[optB86b-vdW] Ni6SbSi (No. 123): DOS within ~0.2 eV of EF = 0.558 states/eV per atom
[DFT (LDA)] Cu2ZnPbTe4 (I-42m), on the lattice of Cu2ZnGeTe4: DOS within ~0.2 eV of EF = 0.256 states/eV per atom